Simulation summary

[HSE06] monoclinic Pb3Ge5Se2Te6 (Cm, #8), +1% uniaxial strain along [100]: theoretical direct band gap = 0.821 eV
[HSE06+D3] tetragonal osmium tetraoxide (OsO4) (I-42m, #121): electron band mass = 1.89 mₑ
[MACE-MPA-0 (machine-learned potential)] Heusler ZrCo2Al: atomic volume = 13.9 Å³ per atom
[HSE06] orthorhombic CsRbPdSe2 (Imm2, #44): configurational energy relative to the ordered C2/m structure containing 71% unlike pairs = 0.751 meV atom⁻¹
[r²SCAN+rVV10] monoclinic Sn2MgO3 (P21/m, #11): atomic volume = 17.4 Å³ per atom
[LDA] Ni8Al (I4/mmm) (remark: doubtful: it includes the strain energy of another functional's geometry): formation energy = -0.19 eV per atom
[r2SCAN] tetragonal MgRu2CoC (P4/mmm, #123): density of states within about 0.2 eV of the Fermi energy = 0.781 states/eV per atom, Voigt–Reuss–Hill shear modulus = 132.8 GPa, Young's modulus (Voigt–Reuss–Hill average) = 334.3 GPa, elastic tensor component C11 = 504.5 GPa, elastic tensor component C12 = 102.0 GPa, elastic tensor component C13 = 118.2 GPa
[r²SCAN+D3(BJ)] Li2SnBr6 (P-31m) (remark: doubtful): electron band mass = 0.53 mₑ
[r2SCAN] orthorhombic zirconium disilicide (ZrSi2) (Cmcm, #63), +2% biaxial strain in the (010) plane: density of states within about 0.2 eV of the Fermi energy = 0.230 states/eV per atom, strain energy per atom = 11.79 meV atom⁻¹, average in-plane stress (σ_xx + σ_yy)/2 (tensile > 0) = 5.574 GPa
[PBEsol] Ba3TaO6 (C2/m): density of states within about 0.2 eV of the Fermi energy = 1.116 states/eV per atom
[r²SCAN+SOC] tetragonal Ca5Ag4Al (P4/mmm, #123) (remark: doubtful): density of states within about 0.2 eV of the Fermi energy = 0.661 states/eV per atom
[PET-OMat-S (machine-learned potential)] Mn2Co2PdPt5Ni6 (Fmm2) (remark: without LO-TO splitting): maximum zone-center phonon frequency (no LO-TO splitting) = 253 cm-1
[MS-PBEl] rhombohedral Cd3Hg2SSe4 (R3m, #160), +2% uniaxial strain along [0001]: strain energy per atom = 1.979 meV atom⁻¹, uniaxial normal stress (compression negative) = 1.209 GPa
[HSE06] Zr4C3P (R-3m): formation energy = -1.15 eV per atom
[r²SCAN+D3(BJ)] orthorhombic copper(II) metasilicate (CuSiO3) (Pmma, #51), -1.6% biaxial strain in the (001) plane (remark: not the ground state): maximum first-shell bond length around silicon = 1.654 Å, ε_⊥ (normal to the (001) plane) = 2.144 %
[PBEsol] rhombohedral Y3Co7Cu2 (R-3m, #166): total magnetic moment per atom = 0.56 Bohr magnetons per atom